freestanding (111)-oriented ZrO₂ thin film 10 cation layers thick, cut from the ferroelectric orthorhombic Pca2_1 phase, polar axis c, with 4 H2O taken up on each face and 1 × (H⁺ taken off on the positive face and H⁺ added on the negative face) per 46 Å² cell; r²SCAN+rVV10 (remark: not checked against measurements); effective coordination number in cation layer 1 (counted from the polarization's positive face) 6.9; effective coordination number in cation layer 2 (counted from the polarization's positive face) 6.7; effective coordination number in cation layer 3 (counted from the polarization's positive face) 6.8; effective coordination number in cation layer 4 (counted from the polarization's positive face) 6.8; effective coordination number in cation layer 5 (counted from the polarization's positive face) 6.8; effective coordination number in cation layer 6 (counted from the polarization's positive face) 6.8
amorphous Ta2O5 with 4.7 OH per nm², reaction [C4H9S]* + HfCl4 → Cl* + [C4H9S]HfCl3 at a full inhibitor layer of butanethiol (bound by BuSH + OH* → C4H9S* + H2O; 3.1 per nm²), 1.27 nm² cell; r²SCAN+rVV10 (remark: not checked against measurements; a lower path may exist; from a constrained structure, not a true saddle; one patch of a glass that a learned potential made; the products lie above the transition state; the slab has a lower form; the top may be a constrained point on the way into the layer); transition-state energy (relative to the separated reactants) -0.36 eV